Computed values

| crystal | space group | case | functional | remark | result |
|---|---|---|---|---|---|
| WAl | Cmmm | - | MACE-MPA-0 (machine-learned potential) | without LO-TO splitting | highest phonon wavenumber at q = 0 (without LO–TO splitting) 266 cm⁻¹ |
| hcp Ag | P63/mmc | - | SevenNet-0 (machine-learned potential) | - | frequency of the lowest Γ-point optical mode (negative values denote imaginary frequencies) 59.08 cm⁻¹ |
| CoY2P3 | P6/mmm | - | PBE | - | magnetization M 0.00 Bohr magnetons per atom |
| ReTe2 | - | two-dimensional structure | MACE-MPA-0 (machine-learned potential) | without LO-TO splitting | highest phonon wavenumber at q = 0 (without LO–TO splitting) 147 cm⁻¹ |